Within r²SCAN with half a core hole, an O atom (of a hydroxyl; neighbours Ga at 1.88 Å (which has 4 O), In at 2.18 Å (5 O); H at 0.988 Å; 0.99 Å from the defect) at interstitial H (charge +1; as a hydroxyl; nearest metals Ga at 2.3 Å, In at 2.8 Å, In at 2.9 Å, In at 3.2 Å and In at 3.3 Å) in a-InGaZnO4 (low density, 5.53 g/cc) (remark: such values missed their lab check; a learned potential made the glass) is found to have an O K-edge XAS onset shift vs. the same atom in the defect-free structure of 2.00 eV and a change in oxygen K-edge X-ray absorption centroid energy from that of the same atom without the defect of 1.39 eV.